DFT results

| compound | symmetry | method | remark | heat of formation [eV per atom] |
|---|---|---|---|---|
| rhombohedral Al3In2P4Sb | R3m, #160 | SevenNet-l3i5 (machine-learned potential) | - | -0.34 |
| monoclinic Zn2Be2SeTe3 | Cm, #8 | HSE06 | doubtful: it includes the strain energy of another functional's geometry | -0.61 |
| tetragonal NiPtSi | P42/mmc, #131 | LDA | - | -0.58 |
| MgIn2GeN4 | I-42m | r2SCAN+rVV10+SOC | - | -0.43 |
| triclinic GaPOSeS2 | P1, #1 | r2SCAN+D3(BJ) | doubtful: it includes the strain energy of another functional's geometry | -0.90 |
| triclinic Bi4GaIn3S4 | P1, #1 | MACE-MPA-0 (machine-learned potential) | doubtful: it includes the strain energy of another functional's geometry | -0.30 |
| SrAg2Zn | R3m | r2SCAN+SOC | - | -0.19 |
| tetragonal PdNbTa2 | P4/mmm, #123 | PET-OMat-S (machine-learned potential) | - | -0.12 |